Calculated properties

1. β-Si3N4, Al_Si-Si_N, charge +1, spin 1/2, on the N site with 3 Si at a mean 1.73 Å, about C1 symmetry, nucleus: Si with 3 N at 1.70 to 1.73 Å and 1 Si at 2.21 Å, 2.21 Å from the atom with the most spin: r2SCAN on HSE06 geometries (remark: this charge is never the stable one; the isotropic part lacks core polarization) Fermi-contact hyperfine coupling a for silicon-29 -31.5 MHz, silicon-29 dipolar hyperfine coupling constant (A∥ − A_iso)/2 -4.19 MHz
2. 4H-SiC in P63mc, N on C's site next to Si on C's site, 4H polytype, charge 0, spin 1/2, on the hexagonal site of C and the quasi-cubic site of C, about Cs symmetry, nucleus: Si with 4 C at 1.88 Å, 4.92 Å from the atom with the most spin: r2SCAN on HSE06 geometries (remark: this charge is never the stable one; the isotropic part lacks core polarization) Fermi-contact hyperfine coupling a for silicon-29 -33.4 MHz, silicon-29 dipolar hyperfine coupling constant (A∥ − A_iso)/2 -0.07 MHz
3. diamond cubic Si in Fd-3m, cubic, Au_Si-Mn_i, charge -1, spin 5/2, about C3v symmetry, nucleus: Si with 4 Si at 2.36 to 2.44 Å and 1 Mn at 2.73 Å, 2.73 Å from the atom with the most spin, mean of 3 alike: DD-PBE0 on HSE06 geometries (remark: sensitive to the k-mesh; the isotropic part lacks core polarization) Fermi-contact hyperfine coupling a for silicon-29 -1.73 MHz, silicon-29 dipolar hyperfine coupling constant (A∥ − A_iso)/2 -1.21 MHz